Task: estimate the HSE12 result for Co substituting for Ti in alpha-TiAu (substitution level 1/16) (remark: doubtful: the cells may be in different spin or electronic states, so their differences needn't come from the stated change).
Answer: density of states within about 0.4 eV of the Fermi level 0.363 states/eV per atom

Q: What does r2SCAN+SOC give for a neutral H interstitial in Sc4Sb3Se [Cmmm] (32-atom cell)?
A: The density of states within about 0.4 eV of the Fermi level is 0.296 states/eV per atom.

Q: What does HSE06 hybrid DFT give for Zr substituting for Ti in Ti₂Pd₅ [P1̄, triclinic] (substitution level 1/8)?
A: The density of states within about 0.4 eV of the Fermi level is 0.448 states/eV per atom.

Task: estimate the AM05 result for C40 TaSi₂ [P6₄22, hexagonal].
Answer: density of states within about 0.4 eV of the Fermi level 0.310 states/eV per atom

Task: estimate the OFR2 result for RuCoNi₂Al₄ [P4/mmm, tetragonal].
Answer: density of states within about 0.4 eV of the Fermi level 0.339 states/eV per atom, spin polarisation near the Fermi level 5.15 % and largest spin moment on one atom 0.798 μB

Task: estimate the DFT-LDA result for Zn substituting for In (site 1 of 3) in RhIn6 [P4/mmm] (8.33% Zn).
Answer: density of states within about 0.4 eV of the Fermi level 0.387 states/eV per atom

Task: estimate the r2SCAN meta-GGA result for a neutral Te vacancy (next to 2 Hg, 1 Pb and 3 Sn) in Pb₂Sn₃HgTe₆ [P1̄, triclinic] (36 atoms/cell).
Answer: density of states within about 0.4 eV of the Fermi level 0.281 states/eV per atom

Q: What does r2SCAN+rVV10 give for W substituting for vanadium (site 1 of 2) in VSb₂Se₄ [P1̄, triclinic] (substitution level 1/4)?
A: The density of states within about 0.4 eV of the Fermi level is 0.332 states/eV per atom, the spin polarisation near the Fermi level is 54.25 %, the net spin moment of the cell is 6.986 μB and the largest spin moment on one atom is 2.550 μB.

Q: What does GGA-PBEsol give for a neutral Ca vacancy in CaCuPtGe2 [I-4m2] (25-atom cell)?
A: The density of states within about 0.4 eV of the Fermi level is 0.430 states/eV per atom.

Task: estimate the BEEF-vdW result for a neutral O vacancy in Sr₃LaFe₄O₁₂ [Im3̄m, cubic] (40 atoms/cell).
Answer: density of states within about 0.4 eV of the Fermi level 0.366 states/eV per atom, spin polarisation near the Fermi level -45.08 % and largest spin moment on one atom 3.003 μB

Task: estimate the GGA-PBEsol result for a neutral Al vacancy (site 3 of 3) in CuAl₅ [P6̄m2, hexagonal] (24 atoms/cell).
Answer: density of states within about 0.4 eV of the Fermi level 0.419 states/eV per atom

Task: estimate the GGA-PBEsol result for Sn substituting for Si (4-fold site) in Ce2Si7 [Cmmm] (1 in 28).
Answer: density of states within about 0.4 eV of the Fermi level 1.060 states/eV per atom

Task: estimate the GGA-PBEsol result for a neutral Rh vacancy (site 1 of 3) in Sr₂Rh₄Sn₃Bi [P4̄m2, tetragonal] (30 atoms/cell).
Answer: density of states within about 0.4 eV of the Fermi level 0.564 states/eV per atom

Q: What does LAK give for a neutral Fe-on-Rh antisite in FeRh2Al3 [P4/mmm] (24-atom cell) (remark: doubtful)?
A: The density of states within about 0.4 eV of the Fermi level is 0.403 states/eV per atom, the spin polarisation near the Fermi level is -29.38 %, the net spin moment of the cell is 6.924 μB and the largest spin moment on one atom is 2.536 μB.

Q: What does HSE06 hybrid DFT give for a neutral Mo vacancy (site 2 of 3) in NbMo₃SSe₇ [P3m1, trigonal] (36 atoms/cell)?
A: The density of states within about 0.4 eV of the Fermi level is 0.293 states/eV per atom.

Task: estimate the DFT-LDA result for InSb-IV [Cmcm, orthorhombic].
Answer: density of states within about 0.4 eV of the Fermi level 0.371 states/eV per atom

Task: estimate the AM05 result for WAl12 [Im-3] (remark: doubtful).
Answer: density of states within about 0.4 eV of the Fermi level 0.323 states/eV per atom

Task: estimate the rev-vdW-DF2 result for Br substituting for As (6-fold site) in WAs₂ [C2/m, monoclinic] (x_Br = 8.33%).
Answer: density of states within about 0.4 eV of the Fermi level 0.490 states/eV per atom

Task: estimate the r2SCAN meta-GGA result for Pt substituting for Pd in CaPdAgZn [R3m, rhombohedral] (substitution level 1/8).
Answer: density of states within about 0.4 eV of the Fermi level 0.373 states/eV per atom

Q: What does HSE06 hybrid DFT give for Nb₇V [I4/mmm, tetragonal]?
A: The density of states within about 0.4 eV of the Fermi level is 1.232 states/eV per atom.

Task: estimate the vdW-DF-cx result for Te substituting for Se (site 1 of 5) in Ta₂W₃S₅Se₅ [Cm, monoclinic] (substitution level 1/15).
Answer: density of states within about 0.4 eV of the Fermi level 0.258 states/eV per atom

Task: estimate the HISS result for a neutral V vacancy in Ta2V3Ni [R-3m] (24-atom cell).
Answer: density of states within about 0.4 eV of the Fermi level 0.712 states/eV per atom

Task: estimate the r2SCAN meta-GGA result for VCoPtPd [I4̄m2, tetragonal] (remark: doubtful).
Answer: density of states within about 0.4 eV of the Fermi level 0.671 states/eV per atom, spin polarisation near the Fermi level -54.32 % and largest spin moment on one atom 1.879 μB

Q: What does GAM give for a neutral Mg vacancy in MgSc2Zn [P4/mmm] (32-atom cell)?
A: The density of states within about 0.4 eV of the Fermi level is 0.986 states/eV per atom.

Task: estimate the GGA-PBEsol result for neutral antisite Au on the Ni sublattice in Mg₄NiAu₂ [R3̄m, rhombohedral] (28 atoms/cell).
Answer: density of states within about 0.4 eV of the Fermi level 0.339 states/eV per atom

Task: estimate the r2SCAN-L result for a neutral Zr-on-Ga antisite in Zr4GaC2 [Cmcm] (42-atom cell).
Answer: density of states within about 0.4 eV of the Fermi level 0.500 states/eV per atom

Task: estimate the OFR2 result for Zn substituting for Al in BaCaCuAl [R3m, rhombohedral] (substitution level 1/7).
Answer: density of states within about 0.4 eV of the Fermi level 0.902 states/eV per atom

Q: What does TM give for La₅Sn₃O [P6₃/mcm, hexagonal]?
A: The density of states within about 0.4 eV of the Fermi level is 0.637 states/eV per atom.

Q: What does GGA-PBEsol give for Ag₃InSn₂ [Cmcm, orthorhombic]?
A: The density of states within about 0.4 eV of the Fermi level is 0.332 states/eV per atom.

Q: What does r2SCAN-L give for Bi substituting for Sb in NiAs-type CoSb (substitution level 1/16)?
A: The density of states within about 0.4 eV of the Fermi level is 0.722 states/eV per atom.

Task: estimate the mBEEF result for Cr substituting for Pt in L10 PtMn (substitution level 1/16).
Answer: density of states within about 0.4 eV of the Fermi level 0.403 states/eV per atom, spin polarisation near the Fermi level 1.52 %, net spin moment of the cell 4.262 μB and largest spin moment on one atom 3.951 μB

Task: estimate the rMS-RPBEl result for Ta₂Mo₄C₃ [C2/m, monoclinic].
Answer: density of states within about 0.4 eV of the Fermi level 0.432 states/eV per atom